DFT results

At the r²SCANh level, InSbP$_2$O$_8$ [C2/m] shows a computed direct band gap of 3.769 eV and a median of the energy distribution of optical transitions of 11.14 eV.
At the PBEsol level, Ca$_4$HgSe$_5$ [R$\bar{3}$m] shows a computed direct band gap of 1.613 eV.
At the M08-HX level, In$_4$Al$_2$Sb$_3$As$_3$ [P$\bar{4}$m2] (+1.2% isotropic strain within the (001) plane) shows a computed direct band gap of 2.606 eV and a median of the energy distribution of optical transitions of 6.295 eV.
At the HSE06 level, NaBaTiBiO6 [F-43m] (remark: doubtful: two programs disagree under PBEsol) shows a computed direct band gap of 2.367 eV.